First-principles data

* YAu$_5$ (space group F$\bar{4}$3m), neutral vacant Au site (6-fold site), 24-atom host supercell: DFT (LDA) density of electronic states g(E) within roughly 0.4 eV on either side of the Fermi level 0.441 states/eV per atom
* Al$_5$N$_4$As (space group Cm), neutral vacant N site (site 1 of 2), 30-atom host supercell: r²SCAN+SOC density of electronic states g(E) within roughly 0.4 eV on either side of the Fermi level 0.088 states/eV per atom
* La$_3$Cu (space group Imm2), neutral vacant Cu site, 36-atom host supercell: DFT (PBEsol) density of electronic states g(E) within roughly 0.4 eV on either side of the Fermi level 1.241 states/eV per atom
* NbCo$_6$Al$_5$ (space group Cmmm), neutral vacant Co site (next to 7 Al, 6 Co and 1 Nb), 36-atom host supercell: SOGGA density of electronic states g(E) within roughly 0.4 eV on either side of the Fermi level 0.587 states/eV per atom, spin polarization around the Fermi energy 11.19 %, total spin moment m$_s$ of the cell 3.251 μ_B, largest single-site spin moment (m$_{max}$) 0.404 μ_B
* Y$_2$Pd$_4$CuGa$_3$ (space group C222), Ag at the Pd position (site 2 of 3), 1 out of 12: HSEsol density of electronic states g(E) within roughly 0.4 eV on either side of the Fermi level 0.411 states/eV per atom
* TiWSi (space group Pnma), Mg at the Ti position, 1 out of 8: DFT (PBEsol) density of electronic states g(E) within roughly 0.4 eV on either side of the Fermi level 0.415 states/eV per atom
* Zr4BTe4 (space group C2/m): hybrid DFT (HSE06) density of electronic states g(E) within roughly 0.4 eV on either side of the Fermi level 0.267 states/eV per atom
* Ag2AlTeSe4 (space group P1), Ge substituting for Al, 1 in 4: DFT (r2SCAN) density of electronic states g(E) within roughly 0.4 eV on either side of the Fermi level 0.360 states/eV per atom
* Sn$_8$Ge$_7$Si (space group P1): DFT (LDA) (remark: doubtful) density of electronic states g(E) within roughly 0.4 eV on either side of the Fermi level 0.103 states/eV per atom
* YSi2 (space group P6/mmm), Be substituting for Si, 1 in 16: DFT (PBEsol) density of electronic states g(E) within roughly 0.4 eV on either side of the Fermi level 0.496 states/eV per atom
* SrLa$_2$Rh$_9$ (space group R$\bar{3}$m), neutral vacant La site, 36-atom host supercell: hybrid DFT (HSE06) density of electronic states g(E) within roughly 0.4 eV on either side of the Fermi level 0.711 states/eV per atom
* MoRu$_5$ (space group Amm2): DFT (r2SCAN) density of electronic states g(E) within roughly 0.4 eV on either side of the Fermi level 0.839 states/eV per atom
* CaPd4Au8 (space group C2/m), neutral Au vacancy (10-fold site), 26-atom cell: r²SCAN+SOC density of electronic states g(E) within roughly 0.4 eV on either side of the Fermi level 0.391 states/eV per atom
* Ta$_4$PdIr$_{11}$ (space group Ama2), two widely spaced dopants: DFT (r2SCAN) density of electronic states g(E) within roughly 0.4 eV on either side of the Fermi level 0.365 states/eV per atom
* TaW$_3$Mo$_2$ (space group P4/mmm): DFT (LDA) density of electronic states g(E) within roughly 0.4 eV on either side of the Fermi level 0.468 states/eV per atom
* Ag$_2$AlTe$_3$ (space group Cc): hybrid DFT (HSE06) density of electronic states g(E) within roughly 0.4 eV on either side of the Fermi level 0.426 states/eV per atom